First-principles data

Q: What does r²SCAN+U+rVV10 give for BaNi7Co2O18 (space group C2/m)?
A: The bulk modulus B$_{0}$ is 66 GPa.

Task: estimate the r2SCAN result for Pa2Ni9P (space group Pmmm).
Answer: bulk modulus B$_{0}$ 204 GPa

Q: What does HSE06 give for SrLiSb (space group Pnma, #62)?
A: The calculated electronic band gap is 1.18 eV.

Task: estimate the r2SCAN result for Ga$_{4}$ZnPt$_{4}$Si$_{3}$ (space group R3m, #160).
Answer: ρ$_{calc}$ 10.00 g/cm3, energy relative to the most stable decomposition products 13 meV per atom, cohesive energy of the solid 4.68 eV/atom and DOS at the Fermi level 0.35 per eV per atom

Task: estimate the PBEsol result for Ti5TaAlSnO (space group Pmn21).
Answer: bulk modulus B$_{0}$ 150 GPa

Q: What does r2SCAN give for Nb$_{6}$K$_{2}$P$_{3}$S$_{6}$ (space group P-62m, #189)?
A: The formation energy per atom is -1.32 eV/atom.

Task: estimate the r²SCAN+U result for Mn$_{7}$Y$_{8}$LuO$_{24}$ (space group P-1, #2).
Answer: volume 11.6 Å^3/atom

Task: estimate the r²SCAN+rVV10 result for Zn$_{3}$Mg$_{9}$As$_{4}$Te$_{6}$ (space group P3m1, #156).
Answer: net magnetization 0.00 μB/atom